DFT results

Q: What does DFT (PBE) give for TaN [P63/mmc] (on the lattice of MoN)?
A: The density of states within about 0.2 eV of the Fermi level is 0.274 states/eV per atom and the mean Fermi velocity is 4.841 10⁵ m/s.